{"compound": "amorphous SiO2 surface with 4.1 OH nm⁻²", "system": "etch step (*O)Si(OH)3 + H2O(g) + H2O(g) → *OH + H2O(g) + Si(OH)4(g) (H2O breaking the last Si-O back bond, with a second H2O as the proton's relay; once the site has reacted with 1 H2O), at a site where one Si atom starts bonded to O at 1.61, O at 1.62, O at 1.63, O at 1.64 Å, 1.45 nm² cell", "method": "ωB97M-V//r²SCAN+rVV10 with a CCSD(T) cluster correction", "remark": "not checked against measurements; one patch of a glass that a learned potential made; one site of one small amorphous model; the surface is metastable, as it has a lower form", "initial-state coadsorption energy E_coads for both molecules (negative values indicate binding) [eV]": -1.24, "ΔE (separated reactants → separated products) [eV]": 0.79, "ΔE from separated reactants to adsorbed products, prior to desorption [eV]": -0.93, "co-desorption energy of the two gaseous products [eV]": 1.73}
{"compound": "Rh(acac)3* -> Rh(acac)2* + acac* on Rh(211), acac precoverage 1.1 per nm²", "system": "1.78 nm² cell, acac: acetylacetonate", "method": "rev-vdW-DF2", "remark": "this method missed its lab check on clean surfaces' barriers; DFT didn't follow the whole path", "intrinsic activation energy of the surface step, from the adsorbed reactant [eV]": 1.38}
{"compound": "rock salt MgO", "system": "pair made of a Mg vacancy defect and Ga on the Mg site (v(Mg)–Ga(Mg)), charge +2, spin 3/2, about C2v symmetry, nucleus: Mg with 6 O at 2.03 to 2.20 Å, 4.78 Å from the atom with the most spin, mean of 2 alike", "method": "DD-PBE0 on HSE06 geometries", "remark": "the isotropic part lacks core polarization", "isotropic hyperfine constant a(²⁵Mg) [MHz]": 1.35, "²⁵Mg axial hyperfine parameter b (A∥ = a + 2b) [MHz]": -0.23}
{"compound": "CH3OH(ads) → CH3(ads) + OH(ads) on ethylbenzene-precovered Mo(321) (1.2 PhEt per nm²)", "system": "1.67 nm² cell, PhEt: ethylbenzene", "method": "rev-vdW-DF2", "remark": "this method missed its lab check on clean surfaces' barriers; the clean surface's cell may differ in width", "transition-state energy relative to that on the clean surface, both referenced to the gas phase [eV]": 0.11}